First-principles data

r2SCAN gives NiCrO2 in P21/m (remark: the magnetic order is undecided) a net magnetic moment μ of 0.0 μB per atom.

r²SCAN+rVV10 gives GdSb12As10PTe36 in Cm (remark: the magnetic order is undecided) a net magnetic moment μ of 0.1 μB per atom.

HSEsol gives Cs24 Pd1 Se35 Th12 in Cm, No. 8 a net magnetic moment μ of 0.0 μB per atom.

r²SCAN+rVV10 gives Cs3YRu4Si2P2 in Cmcm a net magnetic moment μ of 0.0 μB per atom.

r²SCAN+rVV10 gives Pb1 S1 in C2/m, No. 12 a net magnetic moment μ of 0.0 μB per atom.

r2SCAN gives C2 Mg1 N2 Zr3 in P$\bar{4}$m2, No. 115 a net magnetic moment μ of 0.0 μB per atom.

r²SCAN+rVV10 predicts that Ni2Cu2Zn3Ge in R-3m has a net magnetic moment μ of 0.0 μB per atom.

r2SCAN predicts that Sc33GeN31 in P4mm has a net magnetic moment μ of 0.0 μB per atom.

r2SCAN predicts that Cu1 Si1 Sr1 in P2$_1$/c, No. 14 has a net magnetic moment μ of 0.0 μB per atom.

r²SCAN+rVV10 gives C4 Cs1 in Pmma, No. 51 a net magnetic moment μ of 0.0 μB per atom.

r2SCAN gives Al5 Cs1 Ir8 Pt4 Sc9 Te2 in Pmmm, No. 47 a net magnetic moment μ of 0.0 μB per atom.

HSE06 gives chalcopyrite BeSiN2 in I-42d a net magnetic moment μ of 0.0 μB per atom.

r²SCANh predicts that B8 Be1 Cu16 Ga6 S32 Zr1 in P$\bar{4}$, No. 81 has a net magnetic moment μ of 0.0 μB per atom.

HSE06+D3 gives Ba1 Ge1 Li2 Te4 in I$\bar{4}$2m, No. 121 a net magnetic moment μ of 0.0 μB per atom.

HSE06 predicts that Ga1 Ge1 N4 P1 in R3, No. 146 has a net magnetic moment μ of 0.0 μB per atom.

r²SCAN+rVV10 predicts that pyrite-type CoTe$_2$ has a net magnetic moment μ of 0.3 μB per atom.